First-principles data

The B–Be complex (B_Si–Be_Si) in 4H-silicon carbide (space group P6₃mc) (lowest formation energy configuration for each q) was studied in hybrid DFT (HSE06) (remark: the pair may not be bound; not checked against measurements), where its double acceptor level (2-/-) above Ev equals 1.27 eV, its pressure coefficient of the energy separation from the VBM up to the (-1/-2) level equals -1 meV/GPa and its linear pressure coefficient of E_CBM − ε(-1/-2) equals 4 meV/GPa.
Within hybrid DFT (HSE06), interstitial C in Ge4SeS3 (space group P-1) (an ordered alloy) (remark: a lower state may be missing; this method missed its lab check) is found to have a transition level (2-/0) above Ev of 0.63 eV and a transition level (2-/0) below Ec of 1.01 eV.
A Na-for-In substitution (Na_In) in bixbyite indium(III) oxide (In sublattice position coordinated by 6 O atoms, mean separation 2.18 Å, total spin magnetization 1 μB (charge state -1), 0 μB (charge state -2)) was studied in HISS (remark: one charge is never the lowest (negative U); this method missed its lab check), where its double acceptor level (2-/-) above Ev equals 1.66 eV and its double acceptor level (2-/-) below Ec equals 1.88 eV.
Within hybrid DFT (HSE06), B on Zn's site in zinc-blende ZnS (space group F-43m) (remark: a charge may not be stable; the host's gap may be too narrow; this method missed its lab check) is found to have a donor level (0/+) above Ev of 3.18 eV, a donor level (0/+) below Ec of 0.20 eV, an acceptor level (-/0) above Ev of 3.26 eV and an acceptor level (-/0) below Ec of 0.12 eV.
Ru_N defect in a freestanding h-BN monolayer was studied in hybrid DFT (HSE06) (remark: such values missed their lab check), where its donor level (0/+) above Ev equals 0.82 eV, its (+1/0) charge transition level relative to the vacuum level equals -5.75 eV, its acceptor level (-/0) above Ev equals 3.85 eV and its (0/-1) charge transition level relative to the vacuum level equals -2.71 eV.
Within HISS, a Mn-for-Ti substitution (Mn_Ti) in anatase (titania) (spin magnetic moments of 3 and 4 μB in charge states 0 and -1, respectively) (remark: this method missed its lab check) is found to have an acceptor level (-/0) above Ev of 2.48 eV and an acceptor level (-/0) below Ec of 1.98 eV.
Si on Hf's site next to W on Hf's site in HfZrO4 (space group Pc) (an ordered alloy, in its lowest form at each charge) was studied in hybrid DFT (HSE06) (remark: not checked against measurements), where its double donor level (+/2+) above Ev equals 3.29 eV.
Within G₀W₀@r2SCAN + r2SCAN relaxation energies, a Ru interstitial (Ruᵢ) in C-type scandia (remark: a lower state may be missing; less sure for a partly filled d or f shell; the host's gap may be too narrow; not converged with the cell's size; not checked against measurements) is found to have a double donor level (+/2+) above Ev of 4.12 eV and a donor level (0/+) above Ev of 4.67 eV.
A Pb-for-Al substitution (Pb_Al) in alpha-aluminium fluoride was studied in DD-RSH-CAM (remark: spin-orbit coupling matters here, and is left out; the host's gap may be too wide; this method missed its lab check), where its donor level (0/+) above Ev equals 7.90 eV, its donor level (0/+) below Ec equals 7.63 eV, its acceptor level (-/0) above Ev equals 8.54 eV and its acceptor level (-/0) below Ec equals 6.98 eV.
Al substitutional at the Sn site of freestanding single-layer SnO was studied in r2SCAN+rVV10 (remark: the same atoms are lower as another defect; such values missed their lab check), where its acceptor level (-/0) above Ev equals 2.65 eV, its acceptor level (-/0) below Ec equals 0.77 eV and its (0/-1) charge transition level relative to the vacuum level equals -3.21 eV.
Within DFT (r2SCAN), the Si–H complex (Si_C–Hᵢ) in diamond (carbon) (total magnetization (μB): 1 for q = 0, 0 for q = -1, metastable minimum for q = -1) (remark: the pair isn't bound at some charges; this method missed its lab check) is found to have an acceptor level (-/0) above Ev of 3.25 eV and an acceptor level (-/0) below Ec of 1.11 eV.
The Si–W complex (Si_Hf–W_Hf) in monoclinic hafnia (lowest formation energy configuration for each q) was studied in hybrid DFT (HSE06) (remark: not checked against measurements), where its double donor level (+/2+) above Ev equals 3.16 eV, its pressure coefficient of the energy separation from the VBM up to the (+2/+1) level equals 8 meV/GPa and its linear pressure coefficient of E_CBM − ε(+2/+1) equals -8 meV/GPa.
The N–Zr complex (N_O–Zr_La) in hexagonal lanthana (space group P3̄m1) (lowest formation energy configuration for each q) was studied in DD-r2SCAN (remark: its two charges lie on unlike sites or axes; not checked against measurements), where its transition level (2-/0) above Ev equals 5.46 eV, its pressure coefficient of the energy separation from the VBM up to the (0/-2) level equals 16 meV/GPa and its linear pressure coefficient of E_CBM − ε(0/-2) equals -13 meV/GPa.
Within DD-RSH-CAM, an Ir-for-Ti substitution (Ir_Ti) in rhombohedral BTO (remark: spin-orbit coupling matters here, and is left out; less sure for a partly filled d or f shell) is found to have a transition level (3+/4+) above Ev of 0.64 eV, a transition level (3+/4+) below Ec of 4.55 eV, a triple donor level (2+/3+) above Ev of 0.88 eV, a triple donor level (2+/3+) below Ec of 4.31 eV, a double donor level (+/2+) above Ev of 1.98 eV and a double donor level (+/2+) below Ec of 3.21 eV.
In experiments on CdTe (F-43m), the defect level above the valence band is 263 meV (for Au, acceptor, substitutional on Cd site, photoluminescence) and the defect level above the valence band is 263 meV (for Au, acceptor on Cd site, 1s3/2 ground state). An Au-for-Cd substitution (Au_Cd) in cadmium telluride (spin magnetic moments of 1 and 0 μB in charge states 0 and -1, respectively) was studied in HISS (remark: this method missed its lab check), where its acceptor level (-/0) above Ev equals 0.40 eV and its acceptor level (-/0) below Ec equals 1.45 eV.
Bi at the Al position in rhombohedral LAO was studied in G₀W₀@r2SCAN + r2SCAN relaxation energies (remark: spin-orbit coupling matters here, and is left out; r2SCAN misplaces the host's 4f levels; the host's gap may be too narrow; not converged with the cell's size; not checked against measurements), where its transition level (0/2+) above Ev equals 2.91 eV.